Computed values

tetragonal Cu₄Rh₂TiAl₅ [I4/mmm, #139] by r2SCAN => crystallographic density Dx 6.721 g/cm^3, avg. NN distance rNN 2.554 angstrom, lattice parameter a 4.155 angstrom, c-axis lattice parameter 18.39 angstrom, mean nearest-neighbour (NN) distance of aluminum for a coordination number of 14 2.750 angstrom, mean nearest-neighbour (NN) distance of titanium for a coordination number of 14 2.770 angstrom
orthorhombic Ti₃AgCu₄ [Pmm2, #25], neutral Cu-on-Ag antisite defect, 32 atoms per supercell, pure elements as reference by N12 (remark: doubtful: it includes the strain energy of another functional's geometry) => E_form -0.26 eV
trigonal SrCaZn₂Sn₂ [P3m1, #156], Ba on the Sr site, 1/4 substitution by rev-vdW-DF2 => N(E) within ~0.4 eV of EF 0.205 states/eV per atom
trigonal FeMnCo₂Ni₈ [P3̄1m, #162] by MACE-MPA-0 (machine-learned potential) => C44 67.16 GPa, highest zone-center phonon frequency of the computed cell 265.5 cm^-1, VRH Poisson's ratio 0.306, polycrystalline longitudinal sound velocity 5.788 km/s, transverse sound velocity vt of the polycrystalline aggregate 3.059 km/s, Debye temperature (elastic) 455.0 K